{"compound": "Ti2Nb2Ge3", "space_group": "R-3m", "method": "OFR2", "volume [Å³ per atom]": 17.7}
{"compound": "AuBe5-type LuCu5", "method": "DFT-r2SCAN", "volume [Å³ per atom]": 13.7}